Calculations on KIn2PTe2 in P-4m2 (temperature: 300) with r²SCAN+rVV10 yield a lattice thermal conductivity in its best direction at 300 K by the Boltzmann equation in r2SCAN of 2.70 W/(m K), a mean lattice thermal conductivity with one isotope of each element at 300 K by the Boltzmann equation in r2SCAN of 2.18 W/(m K), a share of the heat-carrying phonons' scattering that is by four-phonon collisions at 300 K by the Boltzmann equation in r2SCAN of 15.8 %, a free path beyond which half of the heat is carried at 300 K by the Boltzmann equation in r2SCAN of 15.3 nm, a lattice thermal conductivity along a at 300 K by the Boltzmann equation in r2SCAN of 2.70 W/(m K) and a lattice thermal conductivity along b at 300 K by the Boltzmann equation in r2SCAN of 2.70 W/(m K).
Calculations on Ag5Mn4Ga5CrTe15 in Cm with HSE yield a formation energy of -0.45 eV per atom.
Calculations on the NF3 (10-17) surface in R3c with r²SCAN+rVV10 yield a surface energy of 0.07 J/m².
Calculations on Mg2Be4CN2F2 in I4/mmm with r²SCAN yield a volume of 8.9 Å³ per atom.